HSE06 on r2SCAN geometries run on a-In–Ga–Zn–O with cation ratio In:Ga:Zn = 3:1:1, O atom (neighbours Ga at 1.94 Å (which has 4 O), Zn at 2.06 Å (4 O), In at 2.20 Å (5 O), In at 2.40 Å (5 O); 2.63 Å from the defect) at an O vacancy (charge +2; the missing O was bonded to 3 In; nearest metals In at 2.2 Å, In at 2.5 Å, In at 3.1 Å, Ga at 3.5 Å and In at 3.5 Å) (remark: such values missed their lab check; a learned potential made the glass; the sign means little, as η is near 1) finished: quadrupole coupling C_Q of ¹⁷O = 3.71 MHz, field-gradient asymmetry η = 0.87
LAK on r2SCAN geometries run on a-In–Ga–Zn–O with cation ratio In:Ga:Zn = 4:1:1, O atom (bonded to 3 In and 1 Zn at 1.99 to 2.34 Å), sample 6, generated by quenching, no defect introduced (remark: such values missed their lab check; a learned potential made the glass) finished: quadrupole coupling C_Q of ¹⁷O = 2.33 MHz